DFT results

diamond cubic Si (Fd-3m), S on Si's site next to Se on Si's site, net spin 0 μB at charge +2 and 1 μB at charge +1
functional: HISS
remark: such barriers missed their lab check, and real ones can be far lower
E_b (Marcus), electron capture, q = +2: 1.36 eV

α-Al2O3, substitutional nitrogen impurity at the oxygen site (N_O), total magnetic moment 1 μB for q = 0 and 0 μB for q = -1
functional: DD-r²SCAN
remark: such barriers missed their lab check, and real ones can be far lower
Marcus barrier for valence-band hole capture by the -1 charge state: 0.99 eV

diamond (C), beryllium-vacancy complex (V_C–Be_C), total magnetic moment 0 μB for q = 0 and 1 μB for q = -1
functional: HISS
remark: other motions may carry the capture; the carrier moves to other atoms on the way, and a lower barrier may exist; the carrier changes its orbital on the way; such barriers missed their lab check, and real ones can be far lower
Marcus barrier for valence-band hole capture by the -1 charge state: 2.26 eV

4H-SiC (#186), defect pair of a missing carbon atom and a substitutional arsenic impurity at the silicon site (V_C–As_Si), Si_h–C_k site pair, total magnetization 1 μ_B (q = 0) and 0 μ_B (q = -1)
functional: DD-r²SCAN
remark: the carrier moves to other atoms on the way, and a lower barrier may exist; such barriers missed their lab check, and real ones can be far lower
Marcus barrier for valence-band hole capture by the -1 charge state: 1.81 eV

β-Ga2O3, defect pair of a missing oxygen atom and a substitutional nitrogen impurity at the oxygen site (V_O–N_O), O sites with 3 Ga ligands, mean bond length 1.91 Å, and 4 Ga ligands, mean bond length 2.01 Å, net spin moment 1 μB when the charge is 0 and 0 μB when it is -1, metastable geometry at charge -1
functional: DD-r²SCAN
remark: one charge is never the lowest (negative U); the host also self-traps holes; such barriers missed their lab check, and real ones can be far lower
Marcus barrier for valence-band hole capture by the -1 charge state: 1.67 eV

alpha-quartz SiO2 (#154), defect pair of an interstitial hydrogen atom and a substitutional phosphorus impurity at the silicon site (H_i–P_Si), total magnetic moment 0 μB for q = 0 and 1 μB for q = -1
functional: HSE06 hybrid DFT
remark: one charge is never the lowest (negative U); one vibration describes it poorly; from an extrapolated curve; such barriers missed their lab check, and real ones can be far lower
E_b (Marcus), electron capture, q = 0: 0.48 eV
Marcus barrier for valence-band hole capture by the -1 charge state: 1.90 eV

monoclinic ZrO2, substitutional niobium impurity at the zirconium site (Nb_Zr), total magnetic moment 1 μB for q = 0 and 2 μB for q = -1
functional: HISS
remark: such barriers missed their lab check, and real ones can be far lower
E_b (Marcus), electron capture, q = 0: 0.01 eV

cubic In2O3, substitutional cobalt impurity at the indium site (Co_In), In site with O coordination number 6 and average bond distance 2.18 Å, supercell moment 1 μB for charge +1, 2 μB for charge 0, metastable atomic arrangement for charge 0
functional: r2SCAN meta-GGA
remark: a lower electronic state was found; the host also self-traps holes; such barriers missed their lab check, and real ones can be far lower
Marcus barrier for valence-band hole capture by the 0 charge state: 0.02 eV